Calculated properties

| Formula | Symmetry | System | Functional | Remark | Result |
|---|---|---|---|---|---|
| methylated a-SiO2 representing SiOCH, with surface densities of 2.8 nm⁻² for Si-CH3 and 1.4 nm⁻² for OH | - | reaction OH* + BuCCH → C6H9* + H2O (BuCCH = 1-hexyne), 1.45 nm² cell | r2SCAN+rVV10 | this method missed its lab check on barriers; one patch of a glass that a learned potential made; the slab may have a lower form | activation energy from the adsorbed state 2.40 eV; E_TS − E(separated reactants) 1.63 eV |
| aqueous [Hf(C2H4NO2)2(OH)2(H2O)] complex | - | pentagonal bipyramidal, singlet, ligand bound by 2 amine N and 2 carboxyl O; ligand, in any protonation state: glycinate | ωB97M-V/SMD//B3LYP-D4 with 12 explicit outer waters | - | total intrinsic atomic orbital (IAO) charge on the outer waters -0.12 e |
| interstitial O in amorphous In-Zn oxide (In:Zn = 2:1) | - | at a site where it rests at charge 0 as a peroxide ion, with O bonded to In at 2.21 Å, In at 2.27 Å, In at 2.27 Å, and O bonded to In at 2.09 Å, In at 2.36 Å, In at 2.64 Å, Fermi level at the conduction band minimum, against ½O2 | DD-PBE0 | a learned potential made the glass; not checked against measurements, and a related check on crystals missed; a single hole may be bound too weakly; one site in one model | formation energy at charge -1 0.33 eV |
| Pca2_1 HfO2 (111) slab in vacuum (5 cation layers) | - | polar axis c, with 1 HCl taken up on each face per 45 Å² cell | one-shot HSE06 on r2SCAN+rVV10 orbitals and geometries | not checked against measurements; sensitive to the arrangement of H; the k-mesh can miss a band edge | electron affinity χ of the positively poled surface, referenced to the bulk conduction band minimum 1.39 eV; electron affinity (EA) based on the bulk conduction band edge, on the face with negative polarisation charge 3.75 eV |
| [Ru(NH2OH)(H2O)5]2+ in water | - | octahedral, singlet, ligand bound by 1 amine N, protonated at O on N; ligand, in any protonation state: hydroxylamine | ωB97M-V/SMD//B3LYP-D4 with no outer waters | - | highest occupied molecular orbital (HOMO) energy -8.407 eV; ε_LUMO (orbital may be diffuse) 0.385 eV; solvation energy ΔE_solv in implicit solvent -879.4 kJ/mol; dipole moment about the center of mass 4.34 D |
| loss of O⁻ from SiOCl on gas-phase electron attachment to leave neutral SiCl | - | - | PBE0-D3(BJ)//ωB97X-D3(BJ) | not checked against measurements | 0 K thermochemical threshold energy 4.12 eV |
| copper | Fm-3m, no. 225 | unsupported (111) film with a thickness of 1.24 nm, made, 6 atomic layers, with 9 O atoms/nm² adsorbed in an ordered layer on the top face, 300 K, current along [1-21] | PBEsol on rescaled r2SCAN geometries | not checked against measurements; functionals differ widely on its moments | ballistic conductance per unit width at E − E_F = -0.2 eV 12.6 G₀/nm; ballistic conductance per unit width at E − E_F = -0.1 eV 13.4 G₀/nm; ballistic conductance per unit width at E − E_F = +0.1 eV 13.6 G₀/nm; ballistic conductance per unit width at E − E_F = +0.2 eV 15.5 G₀/nm |
| CHOH adsorbed on the Ir(111) surface precovered with 11.6 × 10^14 F atoms/cm² | - | 1.03 nm² cell | r2SCAN+rVV10//rev-vdW-DF2 | the same calculation in rev-vdW-DF2 missed its lab check on clean surfaces | E_form (ref. CH4(g), H2O(g), H2(g)) -0.04 eV; adsorption energy penalty vs. the clean surface (positive = weaker binding) -1.00 eV |
| InMe3 adsorbed on Si(100)-(2×1), with one F on each dimer atom | - | coverage 0.85 per nm², reacted: split into InC2H6F (with F from the surface, unbound) and CH3 (on Si), 1 In-C bond opened | rev-vdW-DF2//r2SCAN+rVV10 | not checked against measurements; other products may be lower | ΔE_ads, reactive, from the gas phase (exothermic < 0) -1.52 eV |
| reaction ScCp2Cl* → ScCp2* + Cl* on Al/Sc-terminated Al3Sc(111) | - | - | optB88-vdW//rev-vdW-DF2 | this method puts whole depositions too far uphill | reaction energy with each species adsorbed separately 0.11 eV |
| amorphous 1:1:4 indium-gallium-zinc oxide | - | Zn atom (bonded to 4 O and 1 H; to 4 O without the defect; 1.79 Å from the defect) at an O vacancy holding two H (charge +2; as one H on metal and a hydroxyl; the missing O was bonded to 4 Zn; nearest metals Zn at 2.0 Å, Zn at 2.3 Å, Zn at 2.3 Å, Zn at 2.3 Å and Zn at 3.5 Å) | r²SCAN | such values missed their lab check; a learned potential made the glass | C_Q(⁶⁷Zn) 14.4 MHz; η (EFG) 0.11 |
| gaseous CF2ClI | - | name: chlorodifluoroiodomethane | CCSD(T)//ωB97X-D3(BJ) | - | IP_vert 10.24 eV; adiabatic ionisation energy 10.10 eV |
| Al12Mo | Im-3, no. 204 | - | rev-vdW-DF2 | - | Δ_fH at T = 298 K within the harmonic approximation -0.121 eV/atom |
| isolated neutral Be–W diatomic system | - | lowest electronic state found | scalar-relativistic r2SCAN | - | energy of the next electron configuration found above the lowest at 0.45 Å separation 0.84 eV; energy of the next electron configuration found above the lowest at 0.5 Å separation 0.82 eV; energy of the next electron configuration found above the lowest at 0.6 Å separation 0.77 eV; energy of the next electron configuration found above the lowest at 0.7 Å separation 0.75 eV; energy of the next electron configuration found above the lowest at 0.8 Å separation 0.75 eV; energy of the next electron configuration found above the lowest at 0.9 Å separation 0.76 eV |
| rutile TiO2 | - | (101) film strained 25% of the way to the lattice of SnO2, space group P1 | HSE06 on r2SCAN+rVV10 geometries | not checked against measurements; its symmetry isn't settled | computed bandgap energy 3.41 eV |
| Sn in place of one Si atom 2.5 Å below the Si-terminated tetragonal MoSi2(112) surface | - | - | r2SCAN+rVV10 on rescaled rev-vdW-DF2 geometries | the same calculation in rev-vdW-DF2 missed its lab check on pure metals | ΔE_sub for host + α-Sn(s) → Sn-substituted host + Si(s) 2.26 eV; seg. energy (ref. like site at depth 4.4 Å, negative favors this site) 0.37 eV |